First-principles data

DFT-PBEsol run on Zn4O3S in I-42m (remark: doubtful) finished: average high-frequency dielectric constant = 5.868, direction-averaged n(0) = 2.422
vdW-DF-cx run on Be2SeTe in I-42d, +0.75% biaxial strain in the (100) plane finished: computed bandgap energy = 2.15 eV